HSE06 on r²SCAN geometries predicts that molybdenum diffusion via vacancies in N3Nb4 (space group I4/mmm) (occupying the Nb lattice site, associated with a missing Nb atom) (remark: not checked against measurements; a hybrid on so coarse a k-mesh is unreliable in a metal; activation energies built on it missed their lab check) has a migration barrier (within the (001) plane) of 3.82 eV.

PBEsol gives Y migration by the vacancy mechanism in θ-Al2O3 (space group C2/m) (path: the lowest for long-range travel along one line, on Al's site, paired with a vacancy of Al, charge -3) (remark: not checked against measurements) a migration barrier of 2.94 eV.

RPBE on r²SCAN geometries predicts that Rh migration by the vacancy mechanism in CoSi2 (space group Fm-3m) (on Co's site, paired with a vacancy of Co) (remark: not checked against measurements; an upper bound; activation energies built on it missed their lab check) has a migration barrier (in all three dimensions) of 2.20 eV and a top of the highest hop in which the guest moves (above the lowest guest-vacancy pair) of 1.44 eV.

optB86b-vdW on r²SCAN geometries gives Cr migration by the interstitial mechanism in W (space group Pm-3n) (remark: not checked against measurements; activation energies built on it missed their lab check) a migration barrier (in all three dimensions) of 0.76 eV.

r2SCAN gives diffusion of interstitial sulfur in hafnon (HfO4Si) (path: the lowest for long-range travel along one line, charge +2) (remark: not checked against measurements) a migration barrier of 1.55 eV, a migration volume (positive if pressure raises the barrier) of 2.7 Å³, a slope of the migration barrier with tensile biaxial strain in the (001) plane of -189 meV/%, a slope of the migration barrier with tensile strain under uniaxial stress along [100] (minimum over orientations) of -104 meV/% and a slope of the migration barrier with tensile strain under uniaxial stress along [100] (maximum over orientations) of -76 meV/%.

r2SCAN gives diffusion of the interstitial O in bulk NiAl (remark: this method missed its lab check) a migration barrier of 0.06 eV.

PBEsol gives diffusion of the pair of substitutional Cu and a vacancy on Ru sites along the Σ3 (111)[1-10] symmetric tilt grain boundary in CsCl-type RuAl (remark: not checked against measurements) a migration barrier (along [1-10]) of 2.71 eV, a migration barrier (along [11-2]) of 2.71 eV, a migration barrier in the easiest direction minus the bulk's of 0.36 eV and a migration barrier in the easiest direction minus the bulk's, plus the segregation energy of -0.59 eV.

RPBE on r²SCAN geometries gives tantalum diffusion via vacancies in MoP (space group P-6m2) (occupying the Mo lattice site, associated with a missing Mo atom) (remark: not checked against measurements; a structure wasn't relaxed in its final electronic state; activation energies built on it missed their lab check) a migration barrier (within the (001) plane) of 3.95 eV, a upper bound on the migration barrier (in all three dimensions) of 5.50 eV and a top of the highest hop in which the guest moves (above the lowest guest-vacancy pair) of 3.90 eV.

optB86b-vdW on r²SCAN geometries predicts that diffusion of interstitial cadmium in NiSi (space group Pnma) (lattice parameters b < a < c) (remark: not checked against measurements) has a migration barrier (along [010]) of 2.11 eV, a migration barrier (in all three dimensions) of 2.56 eV and a solution energy at the highest saddle (against bulk Cd) of 5.50 eV.

HSE06 gives diffusion of the pair of substitutional As and a vacancy on Si sites along the Σ3 (111)[1-10] symmetric tilt grain boundary in diamond-cubic Si (charge 0) (remark: not checked against measurements) a migration barrier (along [1-10]) of 1.13 eV, a migration barrier (along [11-2]) of 1.13 eV, a migration barrier in the easiest direction minus the bulk's of -0.05 eV and a migration barrier in the easiest direction minus the bulk's, plus the segregation energy of -0.07 eV.

RPBE on r²SCAN geometries predicts that La migration by the vacancy mechanism in HfN (space group Fm-3m) (on Hf's site, paired with a vacancy of Hf) (remark: not checked against measurements; activation energies built on it missed their lab check) has a migration barrier (in all three dimensions) of 4.16 eV and a top of the highest hop in which the guest moves (above the lowest guest-vacancy pair) of 3.38 eV.

PBEsol on r²SCAN geometries gives Ga migration by the vacancy mechanism in Ru2Al3 (space group I4/mmm) (on Al's site, paired with a vacancy of Al) (remark: not checked against measurements; an upper bound; activation energies built on it missed their lab check) a migration barrier (within the (001) plane) of 0.85 eV, a upper bound on the migration barrier (in all three dimensions) of 3.42 eV and a top of the highest hop in which the guest moves (above the lowest guest-vacancy pair) of 0.64 eV.

RPBE on r²SCAN geometries gives In migration by the vacancy mechanism in Ti2N (space group P42/mnm) (on Ti's site, paired with a vacancy of Ti) (remark: not checked against measurements; activation energies built on it missed their lab check) a migration barrier (along [001]) of 2.32 eV, a upper bound on the migration barrier (in all three dimensions) of 2.86 eV and a top of the highest hop in which the guest moves (above the lowest guest-vacancy pair) of 0.69 eV.

PBEsol on r²SCAN geometries predicts that Sc migration by the vacancy mechanism in TaN (space group P-62m) (on Ta's site, paired with a vacancy of Ta) (remark: not checked against measurements; activation energies built on it missed their lab check) has a migration barrier (within the (001) plane) of 3.97 eV, a upper bound on the migration barrier (in all three dimensions) of 4.17 eV and a top of the highest hop in which the guest moves (above the lowest guest-vacancy pair) of 2.59 eV.

PBEsol gives Ga migration by the vacancy mechanism in zinc-blende ZnS (space group F-43m) (path: the lowest for long-range travel, on Zn's site, paired with a vacancy of Zn, charge -1) (remark: not checked against measurements) a migration barrier of 1.48 eV, a migration volume (positive if pressure raises the barrier) of -3.7 Å³, a slope of the migration barrier with tensile biaxial strain in the (001) plane (minimum over orientations) of -33 meV/%, a slope of the migration barrier with tensile biaxial strain in the (001) plane (maximum over orientations) of 110 meV/%, a slope of the migration barrier with tensile strain under uniaxial stress along [110] (minimum over orientations) of -17 meV/% and a slope of the migration barrier with tensile strain under uniaxial stress along [110] (maximum over orientations) of 71 meV/%.

PBEsol on r²SCAN geometries gives diffusion of interstitial antimony in AlN2Ti (space group I41/amd) (alloy with an ordered atomic arrangement) (remark: not checked against measurements) a migration barrier (along [100]) of 2.61 eV, a migration barrier (within the (001) plane) of 2.68 eV, a migration barrier (in all three dimensions) of 2.98 eV, a solution energy at the highest saddle (against bulk Sb) of 16.50 eV, an energy of the true interstitial above the lowest form, where it takes a host atom's site of 1.61 eV and a migration barrier as a true interstitial, never resting on a host atom's site of 1.01 eV.

PBEsol on r²SCAN geometries gives beryllium diffusion via vacancies in CTi (space group Fm-3m) (occupying the Ti lattice site, associated with a missing Ti atom) (remark: not checked against measurements; a lower path may be missing; may be too low, as another hop didn't converge; activation energies built on it missed their lab check) a migration barrier (in all three dimensions) of 4.80 eV and a top of the highest hop in which the guest moves (above the lowest guest-vacancy pair) of 3.23 eV.

r2SCAN gives Pt migration by the vacancy mechanism in NbSi2 (space group P6222) (on Si's site, paired with a vacancy of Si) (remark: not checked against measurements; activation energies built on it missed their lab check) a migration barrier (along [001]) of 1.09 eV, a upper bound on the migration barrier (in all three dimensions) of 1.17 eV and a top of the highest hop in which the guest moves (above the lowest guest-vacancy pair) of 0.84 eV.

RPBE on r²SCAN geometries predicts that tungsten diffusion via vacancies in Ag (space group Fm-3m) (occupying the Ag lattice site, associated with a missing Ag atom) (remark: not checked against measurements) has a migration barrier (in all three dimensions) of 1.12 eV, a top of the highest hop in which the guest moves (above the lowest guest-vacancy pair) of 1.12 eV and a solute-vacancy binding energy (positive if they attract) of 0.02 eV.

RPBE on r²SCAN geometries gives bismuth diffusion via vacancies in AlSc (space group Pm-3m) (starting from Bi_Sc + V_Sc, lowest-energy pair with Bi moved to the Al site) (remark: not checked against measurements; the whole cell distorts, so it may depend on the cell's size; an upper bound; activation energies built on it missed their lab check) a migration barrier (in all three dimensions) of 1.34 eV and a top of the highest hop in which the guest moves (above the lowest guest-vacancy pair) of 1.28 eV.

r2SCAN gives aluminum diffusion via vacancies in Au (space group Fm-3m) (occupying the Au lattice site, associated with a missing Au atom) (remark: not checked against measurements) a migration barrier (in all three dimensions) of 0.33 eV, a top of the highest hop in which the guest moves (above the lowest guest-vacancy pair) of 0.33 eV and a solute-vacancy binding energy (positive if they attract) of 0.06 eV.

PBEsol predicts that vacancy-mediated tin diffusion on the zirconium sublattice in B1 NZr (path: the lowest for long-range travel) (remark: not checked against measurements) has a migration barrier of 4.08 eV.

optB86b-vdW on r²SCAN geometries gives beryllium diffusion via vacancies in Ru (space group P63/mmc) (occupying the Ru lattice site, associated with a missing Ru atom) (remark: not checked against measurements) a migration barrier (in all three dimensions) of 1.58 eV, a top of the highest hop in which the guest moves (above the lowest guest-vacancy pair) of 0.64 eV and a solute-vacancy binding energy (positive if they attract) of 0.19 eV.

RPBE on r²SCAN geometries gives Fe migration by the interstitial mechanism in Ta5N6 (space group P63/mcm) (remark: not checked against measurements; a lower path may be missing; may be a little too low, as the path may rely on the cell's periodic images) a migration barrier (within the (001) plane) of 3.24 eV, a upper bound on the migration barrier (in all three dimensions) of 5.68 eV and a solution energy at the highest saddle (against bulk Fe) of 5.96 eV.